crystal	symmetry	theory	calculated band gap with spin-orbit coupling [eV]
ordered CaPt₂In₀.₅Al₁.₅	P4̄m2	r2SCAN	0.00
K₄Np₃Se₈Tl	R3̄m	r2SCAN+rVV10	0.00
CrMoNbTa	F4̄3m	r2SCAN	0.00
YPt2Ga2	P4/nmm	r2SCAN	0.00
LaPdSb	P6₃mc	HSE06	0.00
Al₄Au₄Y₃	Immm	r2SCAN	0.00
Y3Ir2PdIn2Sn	Amm2	r2SCAN	0.00
Bi₅La₆Sb	C2/m	HSE06	0.00
Ba₂Cu₃PdSb₄	P4̄m2	r2SCAN	0.00
As₂BaHf	P6₃/mmc	HSE06	0.00
Al₂La₃Sn₄	C2/m	r2SCAN	0.00
Pd2Au3	Cmcm	r2SCAN	0.00
Pt₃Si	P4/mbm	r2SCAN	0.00
Gd₂Ir₂Mg₃RhY	Amm2	r2SCAN	0.00
InWZr₂	P4/mmm	r2SCAN	0.00
GaRhSn	F4̄3m	r2SCAN	0.00
Bi₃Cr₂FeO₁₂	C2/c	r2SCAN+U	2.00
Au₃Ba₂GaZn₄	P4̄m2	r2SCAN	0.00
N₃Nb₂Sc₄Sn₃	C2/c	r2SCAN	0.00
PtS₂SeY₄	P2/m	r2SCAN	0.00
AuBiMg₄	P4/mmm	HSE06	0.00
Hf₂InSb₃	P4̄m2	HSE06	0.00
La₂SbTe₃	P4/nmm	r2SCAN+rVV10	0.00
LiN₂Np	I4₁/amd	r2SCAN	0.00